Computed values

Calculations on In<sub>5</sub>Se<sub>5</sub>Cl in #11 with DFT-HSE06 yield a calculated E<sub>g</sub>^dir of 1.47 eV and a calculated band gap with SOC of 1.39 eV.
Calculations on Ba(BF<sub>4</sub>)F in #38 with DFT-HSE06 yield a calculated E<sub>g</sub>^dir of 9.40 eV and a calculated band gap with SOC of 9.30 eV.
Calculations on La<sub>6</sub>NiGe<sub>2</sub>S<sub>14</sub> in #143 with DFT-HSE06 yield a calculated E<sub>g</sub>^dir of 2.90 eV.
With DFT-r2SCAN, we obtain for SrGeN<sub>2</sub> in #61 a calculated E<sub>g</sub>^dir of 3.18 eV.
Calculations on HgUBr<sub>6</sub> in #2 with DFT-HSE06 yield a calculated E<sub>g</sub>^dir of 2.87 eV.
With DFT-HSE06, we obtain for TiNb<sub>2</sub>O<sub>7</sub> in #1 a calculated E<sub>g</sub>^dir of 3.65 eV and a calculated band gap with SOC of 3.63 eV.
Calculations on BaAg<sub>3</sub>F<sub>6</sub> in #65 with DFT-HSE06 yield a calculated E<sub>g</sub>^dir of 1.42 eV.
With DFT-HSE06, we obtain for C26H38N6Ni in C2/m a calculated E<sub>g</sub>^dir of 5.16 eV and a calculated band gap with SOC of 5.15 eV.